Calculated properties

HgRu2Si [P4/mmm, #123] by DFT-PBEsol => lowest optical phonon at the zone centre (negative if imaginary) 92.55 cm⁻¹
GaNi2As [Pmc21, #26] by PET-OMat-S (machine-learned potential) => lowest optical phonon at the zone centre (negative if imaginary) 91.40 cm⁻¹
Co3NiCu [Imm2] by PET-OMat-S (machine-learned potential) => lowest optical phonon at the zone centre (negative if imaginary) 113.6 cm⁻¹
AlGa2In2As5 [Imm2, #44] by DFT-PBEsol => lowest optical phonon at the zone centre (negative if imaginary) 45.06 cm⁻¹
Al2AgNiRu [I4mm, #107] by PET-OMat-S (machine-learned potential) => lowest optical phonon at the zone centre (negative if imaginary) 98.86 cm⁻¹
CdMgCl4 [C2/m, #12] by SevenNet-l3i5+D3(BJ) (machine-learned potential) => lowest optical phonon at the zone centre (negative if imaginary) 68.33 cm⁻¹
MgCaO4 [P21/c, #14] by DFT-PBEsol => lowest optical phonon at the zone centre (negative if imaginary) 99.80 cm⁻¹
SnSi2CGe2 [P3m1] by DFT (LDA) => lowest optical phonon at the zone centre (negative if imaginary) 63.97 cm⁻¹
InScO3 [R3c, #161] by MACE-MPA-0+D3(BJ) (machine-learned potential) => lowest optical phonon at the zone centre (negative if imaginary) 139.8 cm⁻¹
CdSrSbF [P4/nmm, #129] by DFT-PBEsol => lowest optical phonon at the zone centre (negative if imaginary) 56.31 cm⁻¹
MgSrSe2 [P4/mmm, #123] by PET-OMAD-S (machine-learned potential) => lowest optical phonon at the zone centre (negative if imaginary) -51.26 cm⁻¹
CdPbTe2 [R-3m, #166] by DFT-PBEsol => lowest optical phonon at the zone centre (negative if imaginary) 55.78 cm⁻¹
In2Sc2YN5 [C2/m, #12] by DFT-PBE => lowest optical phonon at the zone centre (negative if imaginary) 108.9 cm⁻¹
SnGeSi4 [Imm2, #44] by SevenNet-l3i5 (machine-learned potential) => lowest optical phonon at the zone centre (negative if imaginary) 86.60 cm⁻¹
In3Al2ScN6 [C2/m, #12] by PET-MAD-S 1.6 (machine-learned potential) => lowest optical phonon at the zone centre (negative if imaginary) 140.4 cm⁻¹
NiCoB2 [Pmn21, #31] by DFT-PBEsol => lowest optical phonon at the zone centre (negative if imaginary) 191.4 cm⁻¹